Q: What does DFT (r2SCAN) give for YScTa2Ir4Sb4 [P21] (2 + 2 superlattice)?
A: The avg. distance from Y to its 10 NNs is 3.037 angstrom and the avg. distance from Sc to its 10 NNs is 3.000 angstrom.

Task: estimate the DFT (r2SCAN) result for intermetallic LaYNi2Au [Pmma, orthorhombic] ((2+2) SL).
Answer: avg. distance from Y to its 10 NNs 3.012 angstrom